Simulation summary

1. ordered AlAs0.5Sb0.5 [R3m], (11-20) face, 4.2 Å thin film: PBE average nearest-neighbor distance 2.483 Å, film thickness (nucleus to nucleus) 2.934 Å, min. internuclear distance 2.420 Å